Computed values

LAK on r2SCAN geometries predicts that an O atom (bonded to 3 In and 1 Ga at 1.91 to 2.23 Å) in amorphous InGaZnO4 quenched at 3 K/ps (pristine, quenched model 2) (remark: such values missed their lab check; a learned potential made the glass) has a ¹⁷O NMR quadrupolar coupling parameter C_Q of -2.36 MHz. HSE06 on r2SCAN geometries gives an O atom (bonded to 1 In and 2 Ga; 3.58 Å from the defect) at an O vacancy holding one H (charge +1; as H on metal; the missing O was bonded to 2 In and 1 Ga; nearest metals Ga at 1.7 Å, In at 2.1 Å, In at 2.8 Å, Ga at 3.1 Å and Ga at 3.2 Å) in a-In-Ga-O (cation ratio In:Ga = 1:1) (remark: such values missed their lab check; a learned potential made the glass) a ¹⁷O NMR quadrupolar coupling parameter C_Q of 4.74 MHz. HSE06 on r2SCAN geometries gives an O atom (bonded to 1 Ga and 2 Zn; 3.10 Å from the defect) at interstitial H (charge -1; as H on metal; nearest metals Zn at 1.6 Å, Zn at 1.7 Å, Zn at 2.9 Å, In at 2.9 Å and Ga at 3.0 Å) in amorphous mixed oxide of indium, gallium and zinc in the atomic proportions 5:1:3 (remark: such values missed their lab check; a learned potential made the glass; usually not the lowest form at this charge; the sign means little, as η is near 1) a ¹⁷O NMR quadrupolar coupling parameter C_Q of 5.13 MHz. r2SCAN with semicore states gives an O atom (bonded to 3 In at 2.07 to 2.10 Å) in amorphous mixed oxide of indium, gallium and zinc in the atomic proportions 2:2:1 (pristine, quenched model 4) (remark: such values missed their lab check; a learned potential made the glass) a ¹⁷O NMR quadrupolar coupling parameter C_Q of 3.46 MHz. HSE06 on r2SCAN geometries predicts that an O atom (bonded to 3 In and 1 Ga; to 2 In and 1 Ga without the defect; 3.18 Å from the defect) at an O vacancy holding one H (charge +1; as H on metal; the missing O was bonded to 3 In; nearest metals In at 2.1 Å, In at 2.3 Å, In at 2.4 Å, In at 2.9 Å and Zn at 3.2 Å) in amorphous In-Ga-Zn oxide (In:Ga:Zn = 10:1:1) (remark: such values missed their lab check; a learned potential made the glass; the sign means little, as η is near 1) has a ¹⁷O NMR quadrupolar coupling parameter C_Q of -4.43 MHz. DFT-r2SCAN predicts that an O atom (bonded to 1 Ga and 3 Zn; 2.75 Å from the defect) at interstitial H (charge -1; as a hydroxyl; nearest metals Ga at 2.4 Å, Zn at 2.5 Å, Zn at 2.6 Å, Zn at 2.7 Å and Ga at 2.9 Å) in amorphous mixed oxide of indium, gallium and zinc in the atomic proportions 1:3:6 (remark: such values missed their lab check; a learned potential made the glass; metals trap two of the electrons, and in HSE06 such forms are almost never as stable as charge +1; includes a lasting rearrangement of the glass) has a ¹⁷O NMR quadrupolar coupling parameter C_Q of -3.22 MHz and an electric-field-gradient (EFG) asymmetry η of 0.83. LAK on r2SCAN geometries predicts that an O atom (bonded to 2 In, 1 Ga and 1 Zn; 3.21 Å from the defect) at an O vacancy (charge +2; the missing O was bonded to 2 In, 1 Ga and 1 Zn; nearest metals In at 2.0 Å, Zn at 2.3 Å, Ga at 2.3 Å, In at 2.7 Å and In at 3.4 Å) in amorphous mixed oxide of indium, gallium and zinc in the atomic proportions 4:2:3 (remark: such values missed their lab check; a learned potential made the glass; the structure isn't a minimum in HSE06) has a ¹⁷O NMR quadrupolar coupling parameter C_Q of 2.94 MHz. DFT-r2SCAN predicts that an O atom (bonded to 1 In, 2 Ga and 1 Zn at 1.88 to 2.48 Å) in amorphous mixed oxide of indium, gallium and zinc in the atomic proportions 2:1:1 (pristine, quenched model 6) (remark: such values missed their lab check; a learned potential made the glass) has a ¹⁷O NMR quadrupolar coupling parameter C_Q of 2.74 MHz and an electric-field-gradient (EFG) asymmetry η of 0.33. HSE06 on r2SCAN geometries predicts that an O atom (bonded to 1 Ga and 3 Zn; 2.72 Å from the defect) at an O vacancy holding two H (charge 0; as two H on metals; the missing O was bonded to 2 In and 1 Ga; nearest metals Ga at 1.8 Å, In at 2.1 Å, Zn at 3.0 Å, In at 3.2 Å and Zn at 3.4 Å) in amorphous mixed oxide of indium, gallium and zinc in the atomic proportions 5:1:6 (remark: such values missed their lab check; a learned potential made the glass; includes a lasting rearrangement of the glass) has a ¹⁷O NMR quadrupolar coupling parameter C_Q of 4.22 MHz. LAK on r2SCAN geometries gives an O atom (bonded to 1 Ga and 3 Zn; 2.55 Å from the defect) at an O vacancy (charge 0; the missing O was bonded to 1 In, 1 Ga and 2 Zn; nearest metals Ga at 1.8 Å, Zn at 1.9 Å, Zn at 2.4 Å, In at 2.5 Å and In at 3.4 Å) in amorphous mixed oxide of indium, gallium and zinc in the atomic proportions 3:1:2 (remark: such values missed their lab check; a learned potential made the glass) a ¹⁷O NMR quadrupolar coupling parameter C_Q of 4.15 MHz.